Crystal	Space group	System	Functional	Remark	Result
Ir4Mn	C2/m	pressure: 4 GPa	PBEsol+DMFT	-	largest lasting moment of a d shell in the paramagnet 2.222 μB; largest instantaneous moment of a d shell 2.856 μB
Rb5RhSeO2	P4/mmm	-	DFT-r2SCAN	-	volume 32.4 Å³ per atom
PbGe2Si5	Pmm2	uniaxially strained by +1.2% along [001]	PET-OMAD-S (machine-learned potential)	-	energy relative to the unstrained cell 0.692 meV/atom; uniaxial stress, positive in tension 0.853 GPa
PtPd2NiGe4	Pm	+1.5% uniaxial strain along [001]	DFT-PBEsol	-	density of states within about 0.2 eV of the Fermi level 0.300 states/eV per atom; energy relative to the unstrained cell 1.137 meV/atom; uniaxial stress, positive in tension 1.776 GPa
Sr2LiAgP2	Pmm2	-	PET-MAD-S 1.6 (machine-learned potential)	without LO-TO splitting	highest zone-center phonon frequency 435 cm⁻¹
Ta7Ru	I4/mmm	-	PET-OMat-S (machine-learned potential)	-	elastic constant C44 57.21 GPa; Poisson's ratio (Hill average) 0.368; longitudinal speed of sound in a polycrystal 4.176 km/s; transverse speed of sound in a polycrystal 1.907 km/s; elastic Debye temperature 246.0 K
Sr4Ni3P	Pmm2	constrained to the Sr4Pt3P lattice	DFT-r2SCAN	-	density of states within about 0.2 eV of the Fermi level 0.535 states/eV per atom; shear modulus (Hill average) 17.88 GPa; Young's modulus (Hill average) 44.18 GPa; Poisson's ratio (Hill average) 0.236; longitudinal speed of sound in a polycrystal 3.462 km/s; transverse speed of sound in a polycrystal 2.036 km/s
In5P2Bi2Sb	C2	ε_biax = -0.75% in the (001) plane	DFT-HSE06	-	calculated band gap 0.00 eV